Formula  System  Theory  Remark  Total magnetic moment per cell [μB]  Largest local spin magnetic moment μ_spin [μB]
chalcopyrite InLiTe2  neutral Te antisite on the In site, 32 atoms/cell  DFT-PBEsol  doubtful: the moment doesn't fit the electron count, so bands are partly filled on this k-mesh  0.776  0.258